Calculated properties

rubidium lead vanadium chloride RbPb2VCl8 (P2/m)
functional: r²SCAN+U+rVV10
absolute value of the spin moment μS at the V site (SOC included): 1.76 μB

BiAlRhO6 (P-31c)
functional: r2SCAN
absolute value of the spin moment μS at the Rh site (SOC included): 0.45 μB
total spin magnetic moment with spin-orbit coupling: 0.99 μB per formula unit

sodium lithium uranium telluride Na3LiU2Te6 (C2/m)
functional: r²SCAN+rVV10
absolute value of the spin moment μS at the U site (SOC included): 2.07 μB

CsLiUBr6 (P-31c)
functional: r²SCAN+U
absolute value of the spin moment μS at the U site (SOC included): 1.85 μB
total spin magnetic moment with spin-orbit coupling: 1.90 μB per formula unit

thallium cerium uranium sulfide Tl3Ce3US8 (R-3m)
functional: r²SCAN+rVV10
absolute value of the spin moment μS at the Ce site (SOC included): 0.97 μB
absolute value of the spin moment μS at the U site (SOC included): 1.75 μB
total spin magnetic moment with spin-orbit coupling: 4.85 μB per formula unit

rubidium sodium plutonium bromide RbNaPu2Br8 (P2/m)
functional: r²SCAN+rVV10
absolute value of the spin moment μS at the Pu site (SOC included): 4.61 μB

Li2Ce2O2TeSe (P4mm)
functional: r2SCAN
absolute value of the spin moment μS at the Ce site (SOC included): 0.92 μB
total spin magnetic moment with spin-orbit coupling: 1.98 μB per formula unit

SrNiIrAs2 (I-4m2)
functional: r2SCAN
absolute value of the spin moment μS at the Ni site (SOC included): 0.57 μB
absolute value of the spin moment μS at the Ir site (SOC included): 0.25 μB
total spin magnetic moment with spin-orbit coupling: 0.97 μB per formula unit

PuTeO5 (Pbcm)
functional: r²SCAN+rVV10
absolute value of the spin moment μS at the Pu site (SOC included): 1.50 μB
total spin magnetic moment with spin-orbit coupling: 1.85 μB per formula unit

VFePt2 (P4/mmm)
functional: r2SCAN
absolute value of the spin moment μS at the V site (SOC included): 2.04 μB
absolute value of the spin moment μS at the Fe site (SOC included): 3.11 μB
absolute value of the spin moment μS at the Pt site (SOC included): 0.16 μB
total spin magnetic moment with spin-orbit coupling: 0.99 μB per formula unit

cesium calcium plutonium chloride Cs3Ca2PuCl9 (P-3m1)
functional: r²SCAN+U
absolute value of the spin moment μS at the Pu site (SOC included): 5.29 μB
total spin magnetic moment with spin-orbit coupling: 5.86 μB per formula unit

FrZnMnF6 (Imma)
functional: r²SCAN+U
absolute value of the spin moment μS at the Mn site (SOC included): 3.31 μB

Rb2Ca2NpO6 (C2/m)
functional: r2SCAN
absolute value of the spin moment μS at the Np site (SOC included): 0.95 μB
total spin magnetic moment with spin-orbit coupling: 0.95 μB per formula unit

KUBr6 (C2/m)
functional: r²SCAN+rVV10
absolute value of the spin moment μS at the U site (SOC included): 1.09 μB

chromium rhodium telluride CrRhTe4 (P2/m)
functional: r²SCAN+rVV10
absolute value of the spin moment μS at the Cr site (SOC included): 3.03 μB

Cs3Sc2NpTe6 (C2/m)
functional: r²SCAN+rVV10
absolute value of the spin moment μS at the Np site (SOC included): 3.68 μB

cesium protactinium uranium oxide Cs3PaU2O9 (P-3m1)
functional: r2SCAN
absolute value of the spin moment μS at the U site (SOC included): 0.87 μB

Tl2NiRh3F12 (R-3m)
functional: r²SCAN+U
absolute value of the spin moment μS at the Ni site (SOC included): 1.74 μB
absolute value of the spin moment μS at the Rh site (SOC included): 0.24 μB
total spin magnetic moment with spin-orbit coupling: 0.99 μB per formula unit

6H-perovskite LiBa3Ir2O9
functional: r2SCAN
absolute value of the spin moment μS at the Ir site (SOC included): 0.74 μB

rubidium nickel plutonium sulfide RbNiPuS3 (Cmcm)
functional: r2SCAN
absolute value of the spin moment μS at the Ni site (SOC included): 1.04 μB
absolute value of the spin moment μS at the Pu site (SOC included): 4.05 μB
total spin magnetic moment with spin-orbit coupling: 2.85 μB per formula unit

Cm2GeBr2 (P-3m1)
functional: r²SCAN+rVV10
Cm spin moment magnitude (with SOC): 6.64 μB

Fr2CuCr4O14·2H2O (P-1)
functional: r²SCAN+U
absolute value of the spin moment μS at the Cu site (SOC included): 0.70 μB
total spin magnetic moment with spin-orbit coupling: 1.00 μB per formula unit

cesium neptunium sulfide CsNpS3 (Pm-3m)
functional: r²SCAN+rVV10
absolute value of the spin moment μS at the Np site (SOC included): 2.17 μB
absolute value of the spin moment μS at the S site (SOC included): 0.15 μB
total spin magnetic moment with spin-orbit coupling: 1.86 μB per formula unit

Y2MnPt9 (P4/mmm)
functional: r2SCAN
absolute value of the spin moment μS at the Mn site (SOC included): 4.14 μB
total spin magnetic moment with spin-orbit coupling: 4.71 μB per formula unit